{"compound": "Zr3Pd2Al", "space_group": "P4/mmm", "system": "(101) surface, 11.7 Å film", "method": "optB88-vdW", "work function [eV]": 3.73}
{"compound": "ZrAuIn", "system": "(10-10)-oriented slab, around 12 Å in thickness, indices relative to the ordered structure's axes, outermost Au exchanged for Ag", "method": "DFT (PBEsol)", "work function [eV]": 3.92}